Computed values

compound, space group, case, method, theoretical energy band gap [eV]
Ba2CdSe2F2, "P-4m2, no. 115", +2.4% shear strain between [100] and [001], HSE06, 2.89